Calculated properties

formula  system  functional  average DOS within approximately ±0.2 eV of the Fermi level [states/eV per atom]
hexagonal niobium disilicide(0001) slab  thickness t = 10.9 Å  rSCAN  0.701